{"formula": "YMg4Rh intermetallic", "sg": "Pmma", "xc": "r2SCAN+rVV10", "shear modulus [GPa]": 26, "Young's modulus [GPa]": 67}
{"formula": "CaSi2B2O8", "sg": "P-1", "case": "(1 -2 0) facet", "xc": "r2SCAN+rVV10", "surface energy [J/m²]": 1.12}
{"formula": "Sr16Sc7GaW8O48", "sg": "P-1", "xc": "HSE", "volume [Å³ per atom]": 12.8}
{"formula": "GaTa4Te4Se4", "sg": "F-43m", "xc": "r²SCAN", "remark": "the magnetic order is undecided", "largest atomic moment [μB]": 0.14, "magnetisation [T]": 0.03, "size of the spin polarisation at Fermi level [%]": 82}
{"formula": "MoSeS", "sg": "P-3m1", "case": "(0001) facet", "xc": "r2SCAN+D4", "ionization potential [eV]": 4.84}
{"formula": "vanadium nitride V8N", "sg": "C2/m", "xc": "r²SCAN", "shear modulus [GPa]": 64, "Young's modulus [GPa]": 175}
{"formula": "Ti2Be2Ga intermetallic", "sg": "Cmmm", "xc": "r²SCAN", "calculated band gap [eV]": 0.00}
{"formula": "copper magnesium indium telluride CuMg2InTe4", "sg": "I-42m", "xc": "r2SCAN+rVV10", "calculated band gap [eV]": 1.21}
{"formula": "MgHfN2", "sg": "I41/amd", "case": "face: (1 0 0)", "xc": "a search for surface states (r2SCAN)", "calculated gap at the face [eV]": 1.13}
{"formula": "Na2ZrO3", "sg": "C2/c", "xc": "r²SCAN", "formation energy [eV per atom]": -2.76}
{"formula": "Ni13Pt2 intermetallic", "sg": "P-1", "case": "N interstitial", "xc": "r²SCAN", "binding energy of one added N atom [eV]": -0.75, "volume that one added N atom takes up [Å³]": 7.4, "change of the cell's net moment with one N atom added [μB]": -2.3}
{"formula": "palladium silicide Pd9Si2", "sg": "Pnma", "xc": "GGA-PBEsol", "shear modulus [GPa]": 46, "Young's modulus [GPa]": 127}
{"formula": "sodium manganese chromium oxide Na2MnCr2O6", "sg": "Cmcm", "case": "(0 0 1) facet", "xc": "r2SCAN+U", "ionization potential [eV]": 1.67}
{"formula": "holmium oxide Ho2O3", "sg": "P-3m1", "xc": "r²SCAN", "binding energy of a hydrogen-like acceptor [meV]": 75.18, "orbital radius of a hydrogen-like acceptor [Å]": 5.3, "binding energy of a hydrogen-like donor [meV]": 50.07, "orbital radius of a hydrogen-like donor [Å]": 7.7, "static permittivity that screens a point charge": 18.4}
{"formula": "copper molybdenum oxide Cu4Mo5O17", "sg": "P-1", "case": "substitutional P on the Mo site", "xc": "the study of a defect in HSE06 (with r2SCAN's lattice and size correction)", "defect's acceptor level by HSE06, above the valence-band top [eV]": 0.82, "defect's deepest level by HSE06, from the nearer band edge [eV]": 0.82}
{"formula": "Y4CoAl12 intermetallic", "sg": "Im-3m", "case": "NSP calculation", "xc": "r²SCAN", "density [g/cm³]": 3.92, "cohesive energy [eV/atom]": 4.27, "states at Fermi level [per eV per atom]": 0.241}
{"formula": "MgZn7O8", "sg": "P3m1", "case": "Cu on Zn's site", "xc": "r2SCAN, against HSE06's band edges", "defect's donor level, below the conduction-band bottom [eV]": 1.85, "defect's acceptor level, above the valence-band top [eV]": 2.67, "defect's deepest level, from the nearer band edge [eV]": 0.97}
{"formula": "lead zirconium oxide PbZrO3", "sg": "Amm2", "xc": "r²SCAN", "electronic permittivity by r2SCAN": 5.49, "measured": "PbZrO3 (Pbam): electronic permittivity 4.8"}
{"formula": "lanthanum hafnium nitride LaHf2N3", "sg": "P-3m1", "case": "neutral vacant N site, μ_N at the N-rich limit", "xc": "r²SCAN", "formation energy [eV]": 4.06}
{"formula": "NdAuGa3 intermetallic", "sg": "I4mm", "xc": "r²SCAN", "density [g/cm³]": 9.18, "energy above competing phases [meV/atom]": -27, "states at Fermi level [per eV per atom]": 0.22}
{"formula": "Nb2W3Mo4 intermetallic", "sg": "P-3m1", "case": "(21-33) facet", "xc": "r²SCAN", "work function [eV]": 4.00}
{"formula": "scandium palladium phosphide Sc2Pd21P6", "sg": "Fm-3m", "xc": "r²SCAN", "net magnetic moment [μB per atom]": 0.00}
{"formula": "TiAuAl2 intermetallic", "sg": "P4/mmm", "case": "(1 1 1) facet", "xc": "r²SCAN", "adsorption energy of H by r2SCAN [eV]": -0.55, "adsorption energy of OH by r2SCAN [eV]": -1.716, "adsorption energy of H less that of OH by r2SCAN [eV]": 1.17}
{"formula": "Mg3Pt3Zn2 intermetallic", "sg": "P63/mcm", "xc": "r²SCAN", "net magnetic moment [μB per atom]": 0.00}